First-principles data

formula & symmetry & case & method & remark & result \\
\hline
the gas-phase dissociative ionization e⁻ + Rh(MeCp)(C4H6) → Rh(C4H6) + MeCp⁺ + 2 e⁻ & - & ligand: butadiene & r2SCAN-D4//ωB97X-D3(BJ) & not checked against measurements; a ground state's spin is unsure & thermodynamic energy threshold E$_{thr}$ at 0 K 12.20 eV \\
quartz (SiO$_{2}$) & P3$_{2}$21 & As dopant on a Si site neighboring a Mg dopant on a Si site (As$_{\mathrm{Si}}$–Mg$_{\mathrm{Si}}$), charge 0, spin 1/2, about C1 symmetry, nucleus: O with 1 Si at 1.61 Å and 1 Mg at 1.87 Å, 2.57 Å from the atom with the most spin & HSE06 & HSE06, which gave the structure, may spread the hole too far & ¹⁷O A-tensor eigenvalue of smallest magnitude 19.7 MHz; ¹⁷O HFC principal value A$_{ii}$ (second largest in magnitude) 20.7 MHz; largest-magnitude principal value of the ¹⁷O hyperfine tensor -162 MHz; core spin-polarisation contribution to A$_{iso}$(¹⁷O) 50.8 MHz \\
zinc-blende GaAs & F-43m & Ge on As's site, with the pure elements as reservoirs & rev-vdW-DF2 with HSE06 band edges & not checked against measurements & formation energy for E$_{F}$ in the middle of the band gap 0.91 eV; q minimizing the formation energy E$_{f}$(q) at E$_{F}$ = E$_{g}$/2 above the VBM -1 e \\
gaseous BiH3 & - & name: bismuth trihydride & r2SCAN-D4//ωB97X-D3(BJ) & not checked against measurements; the ion is at best metastable & adiabatic electron affinity (AEA) -0.22 eV; vertical detachment energy (VDE) of the anion 0.80 eV \\